Co-doped tetragonal (P42/nmc) Hf0.5Zr0.5O2 with Co on 3.12% of cation sites and compensating vacancies on 1.56% of O sites, stress-free, one quasi-random Zr16Hf15CoO63 cell by hybrid DFT (HSE06) (remark: not checked against measurements) -> shortest edge length of the pseudo-cubic unit cell 5.070 angstrom, intermediate pseudocubic lattice parameter 5.071 angstrom, length of the longest pseudocubic cell edge 5.185 angstrom